DFT results

Task: estimate the r2SCAN result for the rubidium zinc arsenide RbZn4As3 (space group P4/mmm) (remark: doubtful: differences from other cells or methods may come from unequal k-meshes, smearings or other settings).
Answer: lowest optical phonon at the zone centre (negative if imaginary) -44.92 cm⁻¹

Task: estimate the HSE06 result for Pt4Ni3PdAu4Ga4 (space group I4mm).
Answer: density of states within about 0.4 eV of the Fermi level 0.246 states/eV per atom

Task: estimate the HSE06 result for Ti2CrCN2 (space group Fmm2) (at 12 GPa).
Answer: theoretical band gap 0.0 eV

Q: What does HSE06 give for CdHfNbC (space group P2/m)?
A: The density of states within about 0.2 eV of the Fermi level is 0.347 states/eV per atom, the shear modulus (Hill average) is 85.22 GPa, the Young's modulus (Hill average) is 211.5 GPa, the Poisson's ratio (Hill average) is 0.241, the longitudinal speed of sound in a polycrystal is 5.024 km/s and the transverse speed of sound in a polycrystal is 2.935 km/s.

Task: estimate the PBEsol result for LaSc3Co4Ge2Si2 (space group I4mm) (biaxial ε∥ = -1%, (001) plane).
Answer: volume 16 Å³ per atom

Task: estimate the HSE06 result for Pb4ZnS2Se3 (space group R-3m).
Answer: volume 26 Å³ per atom

Q: What does r2SCAN give for the Hf-Zr-Mg compound HfZr2Mg3 (space group I4/mmm) (biaxial ε∥ = -3%, (110) plane)?
A: The theoretical band gap is 0.0 eV.

Q: What does PBEsol give for SrPbF6 (strontium hexafluoroplumbate(IV)) (space group R-3) (constrained to the SrSnF6 lattice)?
A: The theoretical band gap is 3.8 eV.

Q: What does PBEsol give for the Sr-Ni-Pd-In compound Sr4Ni3PdIn4 (space group Pm) (biaxial ε∥ = +2%, (010) plane) (remark: doubtful)?
A: The energy relative to the unstrained cell is 3.549 meV/atom.

Q: What does HSE06 give for the hafnium copper arsenide Hf2CuAs4 (space group P-4m2)?
A: The density of states within about 0.2 eV of the Fermi level is 0.138 states/eV per atom.

Task: estimate the HSE06 result for BaGe4O9 (barium tetragermanate) (space group P321) (biaxial ε∥ = -0.8%, (11-20) plane).
Answer: theoretical smallest direct gap 5.264 eV

Task: estimate the LDA result for the Ni-Cu-Al compound NiCuAl4 (space group C2/m).
Answer: density of states within about 0.2 eV of the Fermi level 0.403 states/eV per atom

Q: What does LDA give for MnFeNi4Ga2 (space group P4/mmm)?
A: The elastic constant C13 is 190.6 GPa, the elastic constant C33 is 265.9 GPa, the elastic constant C44 is 117.1 GPa, the largest spin moment on one atom is 2.992 μB, the magnetocrystalline anisotropy (positive for an easy axis) is -0.065 meV/atom and the magnetocrystalline anisotropy per volume (positive for an easy axis) is -0.952 MJ/m³.

Task: estimate the SevenNet-0 (machine-learned potential) result for the magnesium cadmium mercury telluride MgCd2HgTe4 (space group P3m1) (ordered P3m1 structure with 10% unlike-atom pairs).
Answer: energy relative to the P3m1 order with 20% unlike pairs -0.423 meV/atom

Q: What does r2SCAN+rVV10 give for C10H10At2N2Pd (space group C2/m)?
A: The hole mass (harmonic mean over directions) is 1.457 m_e.

Q: What does HSE06 give for Fe (elemental iron) (space group Fm-3m) (up-up-down-down magnetic structure)?
A: The net magnetic moment is 0.0 μB per atom.
In experiments on Fe (bcc, Im-3m), the saturation moment per atom is 2.2 μB (0 K).

Q: What does BEEF-vdW give for NbRu (space group Pm-3m) (on the lattice of VRu)?
A: The theoretical band gap is 0.0 eV.

Task: estimate the r2SCAN result for the titanium cobalt germanide TiCo6Ge6 (space group P6/mmm) (-3% [11-20] uniaxial strain, lateral dimensions fixed).
Answer: energy relative to the unstrained cell 12.67 meV/atom and uniaxial stress, positive in tension -10.78 GPa

Q: What does SevenNet-l3i5 (machine-learned potential) give for the lithium sodium fluoride LiNa2F6 (space group P321) (remark: doubtful: it relaxed to a cell whose proportions differ from the given one's by over 8%)?
A: The volume is 12 Å³ per atom.

Q: What does HSE06 give for Cd2Zn4S2TeSe3 (space group Cm) (uniaxially strained by +1% along [001])?
A: The theoretical band gap is 1.7 eV.

Task: estimate the PET-MAD-S 1.6 (machine-learned potential) result for the Fr-Rb-K-Bi compound Fr3RbK2Bi2 (space group P3m1).
Answer: lowest optical phonon at the zone centre (negative if imaginary) 27.08 cm⁻¹

Task: estimate the rVV10 result for TiWS3Se (space group R3m).
Answer: bulk modulus 52 GPa

Task: estimate the WC result for the silver bismuth selenide Ag3BiSe4 (space group Amm2) (remark: doubtful: it includes the strain energy of another functional's geometry).
Answer: energy relative to the I-42m order -20.18 meV/atom

Task: estimate the PBEsol result for the indium gallium magnesium sulfide InGaMgS4 (space group R3m) (remark: doubtful).
Answer: static dielectric constant 15

Task: estimate the r2SCAN result for Hf4Ru5Zn (space group P4/mmm) (at 5 GPa).
Answer: volume 16 Å³ per atom

Task: estimate the HSE06 result for the lead arsenide PbAs (space group P6_3/mmc) (remark: doubtful: it includes the strain energy of another functional's geometry).
Answer: energy relative to the C2/m structure 90.42 meV/atom

Task: estimate the PBEsol result for the sodium lanthanum zirconium oxide NaLaZr2O6 (space group R3).
Answer: density 5.437 g/cm³, mean distance to the nearest neighbour 2.127 Å, lattice constant a 5.728 Å, lattice constant c 14.20 Å and mean distance from the Zr site to its 6 nearest neighbours 2.095 Å

Task: estimate the PBEsol result for the Cu-Hg-Sn compound Cu4HgSn (space group C2/m).
Answer: volume 15 Å³ per atom

Task: estimate the r2SCAN+rVV10 result for CAuClSe (space group Cmcm) (biaxial ε∥ = -1.5%, (010) plane).
Answer: hole mass (harmonic mean over directions) 1.198 m_e

Q: What does r2SCAN give for the rhodium vanadium arsenide Rh3VAs4 (space group Pm)?
A: The volume is 16 Å³ per atom.

Task: estimate the PBEsol result for NiSn2 (space group I4/mcm).
Answer: density of states within about 0.2 eV of the Fermi level 0.461 states/eV per atom

Task: estimate the r2SCAN result for V4C3O (space group R-3m).
Answer: theoretical band gap 0.0 eV